HSE06+D3(BJ) predicts that a sheet of LiCuBr2 (+0.5% uniaxial strain in its plane, at right angles to a shortest lattice vector) has a calculated band gap of 4.1 eV.
rVV10 predicts that Ni11Ge2Te4 (space group P4mm) (+2% biaxial strain in the (001) plane) has a calculated band gap of 0.0 eV.